Simulation summary

crystal	case	method	H-O distance at the transition state (a bond that the reaction forms) [Å]	Sb-S distance at the transition state (a bond that the reaction forms) [Å]	S-H distance at the transition state (a bond that the reaction breaks) [Å]	Sb-O distance at the transition state (a bond that the reaction breaks) [Å]	lower bound on the transition state's imaginary frequency [cm-1]
hydroxylated α-cristobalite SiO₂(101) with 4.9 single silanols per nm²	reaction O-Sb(OEt)2* + H2S → O-Sb(OEt)(SH)* + EtOH (co-reactant's ligand exchange; following O-H* + Sb(OEt)3 → O-Sb(OEt)2* + EtOH; the grafted Sb is bonded to one O of the surface), surface supercell of 1.63 nm²	r²SCAN+rVV10	1.13	3.34	1.74	2.09	76